compound  space group  functional  calculated E$_{g}$ [eV]  lab value
ZnCl2  Pnma  DFT (r2SCAN)  4.39  -
CuScW$_{2}$O$_{8}$  C2/c  hybrid DFT (HSE06)  2.27  -
Cs$_{2}$SrF$_{4}$  Pbam  hybrid DFT (HSE06)  7.50  -
Cs2AgBiBr6  Fm-3m  G0W0 with spin-orbit coupling  2.34  band gap = 2.19 eV (elpasolite (double perovskite), powder, indirect)